Simulation summary

compound & space group & system & method & result & lab value \\
\hline
ordered PbS$_{0.5}$Se$_{0.5}$ & R$\bar{3}$m & at 3 GPa & PBEsol & length of lattice vector a 4.179 angstrom; c 20.45 angstrom; ρ 8.460 g/cm3; average nearest-neighbor distance 2.935 angstrom; shortest S–neighbor distance in the first coordination shell 2.915 angstrom; largest S–ligand distance in the first coordination shell 2.915 angstrom & - \\
HfZrO4 & Pban & +1% biaxial strain in the (100) plane & PBE & length of lattice vector a 5.088 angstrom; b-axis lattice constant 5.314 angstrom; c 5.159 angstrom; ρ 7.946 g/cm3; average nearest-neighbor distance 2.073 angstrom; shortest Zr–neighbor distance in the first coordination shell 2.078 angstrom & - \\
strontium digallide (SrGa$_2$) & P6/mmm & -0.8% uniaxial strain along [1-100] & PBEsol & length of lattice vector a 4.291 angstrom; c 4.717 angstrom; ρ 4.988 g/cm3; average nearest-neighbor distance 2.790 angstrom; shortest Ga–neighbor distance in the first coordination shell 2.478 angstrom; largest Ga–ligand distance in the first coordination shell 2.486 angstrom & unstrained SrGa2 (AlB2 type, P6/mmm): a = 4.344, c = 4.732 Å \\
ScBi$_2$FeO$_6$ & R3 & +2% biaxial strain in the (0001) plane & PBEsol & length of lattice vector a 5.756 angstrom; c 13.85 angstrom; ρ 7.708 g/cm3; average nearest-neighbor distance 2.070 angstrom; shortest Bi–neighbor distance in the first coordination shell 2.269 angstrom; largest Bi–ligand distance in the first coordination shell 2.544 angstrom & - \\